First-principles data

(101) surface of α-cristobalite SiO2 with 4.9 Q³ silanols/nm², band of the Mo-O stretch of O bonded to Mo and Si (mixed with the Si-O stretch of O bonded to Mo and Si; one mode per cell) at the reacting site after the step O-MoCl4* + SiH4 → O-MoHCl3* + SiH3Cl (earlier: MoCl5 binds at O-H and loses Cl as HCl), 1.6 nm² supercell by rev-vdW-DF2 (remark: such values missed their lab check in r2SCAN+rVV10; the product may have lower forms) => harmonic wavenumber 986 cm-1